First-principles data

| formula | system | theory | remark | result |
|---|---|---|---|---|
| +2 charge state of the peroxide created when holes self-trap in amorphous 2:3:1 In-Ga-Zn oxide | charge +2, as a peroxide ion, with O bonded to Ga at 1.94 Å, In at 2.17 Å, and O bonded to Ga at 2.07 Å, In at 2.49 Å | r²SCAN | a learned potential made the glass | bond length d(O-O) 1.475 Å; highest harmonic vibrational frequency of the defect atoms (host fixed) 864 1/cm; average Bader charge of those O atoms -0.71 e |
| vacant N site near the interface of Si3N4 on both polar faces of Al0.25Ga0.75N | N-face (000-1) Al0.25Ga0.75N/a-Si3N4 interface 2, site 1.4 Å into the Si3N4, bonded to 3 Si | TASK | one site in one model; a metastable level in HSE06; not converged with the cell's size; the same calculation in HSE06 missed its lab check | trap energy E_T − E_V for the 0/-1 transition, with respect to the Al0.25Ga0.75N valence band 1.96 eV |
| Al_Hf point defect in suspended monolayer 1T-HfS2 | - | HSE06 | such sites, shapes and spins missed their lab check | net spin magnetic moment (q = +2) 1 Bohr magnetons; shortest Al–S interatomic distance at charge +2 2.20 Å; Bader charge on Al (q = +2) 2.34 e; net spin magnetic moment (q = +1) 0.0 Bohr magnetons; shortest Al–S interatomic distance at charge +1 2.22 Å; Bader charge on Al (q = +1) 2.35 e |
| SiH2(NHtBu)2 adsorbed on Si(100)-(2×1), with one Cl on each dimer atom | intact molecule, surface coverage 0.42 nm^-2 | r2SCAN+rVV10 | - | net QTAIM charge of the adsorbate 0.01 e; VL shift upon adsorption -0.01 eV |